DFT results

According to Boltzmann transport at a constant relaxation time (r2SCAN's bands fitted to HSE06's, with spin-orbit coupling), rutile SnO2 (P42/mnm) has a thermoelectric power factor (PF) anisotropy ratio, best/worst axis, with electron doping optimized for the best axis (T = 600 K) of 1.2, a p-type PF_best/PF_worst at 600 K and the optimal doping for the best axis of 1.2 and a p-type Fermi surface complexity factor N_v*K* (10²¹ cm⁻³, 600 K) of 0.8. According to Boltzmann transport at a constant relaxation time (r2SCAN's bands fitted to HSE06's, with spin-orbit coupling), HgCd4S5 (R3m) has a thermoelectric power factor (PF) anisotropy ratio, best/worst axis, with electron doping optimized for the best axis (T = 600 K) of 1.4, a p-type PF_best/PF_worst at 600 K and the optimal doping for the best axis of 3.1 and a p-type Fermi surface complexity factor N_v*K* (10²¹ cm⁻³, 600 K) of 0.9. At the Boltzmann transport at a constant relaxation time (r2SCAN's bands fitted to HSE06's, with spin-orbit coupling) level, cinnabar CdTe (No. 154) shows a thermoelectric power factor (PF) anisotropy ratio, best/worst axis, with electron doping optimized for the best axis (T = 600 K) of 1.1, a p-type PF_best/PF_worst at 600 K and the optimal doping for the best axis of 3.0 and a p-type Fermi surface complexity factor N_v*K* (10²¹ cm⁻³, 600 K) of 0.9.